Experiment gives AgGaO2 (R-3m) a band gap of 2.38 eV (α, delafossite).
Task: estimate the HSE06+D3 result for α-AgGaO2.
Answer: theoretical bandgap 2.11 eV

Q: What does HSE give for (COS)(CO2)7 (P21)?
A: The theoretical bandgap is 6.33 eV.

Experiment gives GaS (phase not stated) a band gap of 2.5 eV (indirect, bulk).
Q: What does HSE give for GaS (P-62c)?
A: The theoretical bandgap is 2.69 eV.

Q: What does r²SCAN give for hafnium ruthenium silicide (Hf4Ru5Si) (P4/mmm, No. 123)?
A: The theoretical bandgap is 0.00 eV.

Task: estimate the G0W0 with spin-orbit coupling result for cesium telluride (Cs2Te2) (Cmmm, No. 65).
Answer: theoretical bandgap 2.02 eV

Task: estimate the HSE result for Ag3BiRu2(SO4)6 (P-1).
Answer: theoretical bandgap 2.52 eV

Q: What does HSE give for Ca18Ac9P8NBr36 (P3m1, No. 156)?
A: The theoretical bandgap is 2.88 eV.

Task: estimate the HSE result for Na2SrTeI2 (I4/mmm, No. 139).
Answer: theoretical bandgap 3.19 eV

Task: estimate the HSE result for P2O3 (P2_1, No. 4).
Answer: theoretical bandgap 3.06 eV

Q: What does HSE give for GeSi4H2 (P3m1, No. 156)?
A: The theoretical bandgap is 1.03 eV.

Task: estimate the r²SCAN result for TiW2Au (P4/nmm) (no spin).
Answer: theoretical bandgap 0.00 eV

Q: What does GGA-PBEsol give for Ti3Mo2B4C4 (R-3m, No. 166)?
A: The theoretical bandgap is 0.00 eV.

Q: What does GW (G₀W₀@r²SCAN) give for CsAs2S3 (Imm2, No. 44) (start: r²SCAN)?
A: The theoretical bandgap is 3.29 eV.

Q: What does HSE give for ScAl7O12 (R-3)?
A: The theoretical bandgap is 6.42 eV.

Task: estimate the r²SCAN+rVV10 result for LiIn2SbN4 (Pmn2_1, No. 31).
Answer: theoretical bandgap 1.10 eV

Q: What does DD-RSH-CAM with spin-orbit coupling give for potassium calcium bismuth fluoride (KCaBiF6) (Cmcm, No. 63)?
A: The theoretical bandgap is 7.80 eV.

Task: estimate the HSE result for Cs2DyLuSe2S2 (Pm) (remark: 4f levels left out).
Answer: theoretical bandgap 2.65 eV

Experimentally, Mg2SnS4 (orthorhombic, Pnma) has a band gap of 2.05 eV (approximate).
Q: What does HSE give for magnesium tin sulfide (Mg2SnS4) (Fd-3m, No. 227)?
A: The theoretical bandgap is 1.52 eV.

Q: What does r²SCAN give for V9CoAl2 intermetallic (P-3c1, No. 165)?
A: The theoretical bandgap is 0.00 eV.

Task: estimate the HSE result for beryllium zinc phosphide (BeZnP4) (P2_1/c, No. 14).
Answer: theoretical bandgap 1.85 eV

Q: What does HSEsol give for Cd2Nb2O7 (I-42d)?
A: The theoretical bandgap is 3.56 eV.

Q: What does r²SCAN give for barium lanthanum yttrium oxide (BaLaY4O8) (P2_1/m, No. 11)?
A: The theoretical bandgap is 0.00 eV.

Task: estimate the HSE result for Sc8V7O28(NO4) (I-42m, No. 121).
Answer: theoretical bandgap 4.05 eV

Q: What does HSE give for Ni2Cu2Zn3Sn intermetallic (R-3m, No. 166)?
A: The theoretical bandgap is 0.00 eV.

Q: What does HSE give for silver bismuth oxide (Ag4Bi2O5) (Pnna, No. 52)?
A: The theoretical bandgap is 2.94 eV.

Task: estimate the r²SCAN+rVV10 result for LiPb4GdTh6Cl36 (P1, No. 1).
Answer: theoretical bandgap 3.06 eV

Q: What does HSE give for calcium oxide (CaO2) (C2/c, No. 15)?
A: The theoretical bandgap is 5.27 eV.

Q: What does HSE give for Ti6ON2 (P-31m, No. 162)?
A: The theoretical bandgap is 0.00 eV.

Task: estimate the HSE result for Ca3O(CO4) (Pnma, No. 62).
Answer: theoretical bandgap 6.66 eV

Q: What does HSE give for calcium ruthenium oxide (Ca2RuO6) (P4_2/mnm, No. 136)?
A: The theoretical bandgap is 1.19 eV.

Q: What does HSE give for Li17MnHfTa17O36 (Cm, No. 8)?
A: The theoretical bandgap is 2.50 eV.

Q: What does r²SCANh give for silver vanadium oxide (AgV2O6) (P-1, No. 2)?
A: The theoretical bandgap is 1.35 eV.